DFT results

1. amorphous SiO2 with 4.1 OH per nm², band of the bend of OH bonded to Si (mixed with the Si-O stretch of OH bonded to Si; the higher in wavenumber of 2 such; one mode per cell) at the reacting site before the step O-H* + O-HfBr3* → (O)2HfBr2* + HBr (earlier: HfBr4 binds at O-H and loses Br as HBr), 1.5 nm² cell: r2SCAN+rVV10 (remark: such values missed their lab check in r2SCAN+rVV10; one small patch, and a learned potential made the glass) ω_harm 933 cm^-1